Calculated properties

crystal & symmetry & method & density [g/cm³] & mean distance to the nearest neighbour [Å] & lattice constant a [Å] & lattice constant c [Å] & mean distance from the In site to its 4 nearest neighbours [Å] \\
\hline
In7P5As2 & R3m & DFT-r2SCAN & 4.958 & 2.572 & 4.217 & 72.33 & 2.583 \\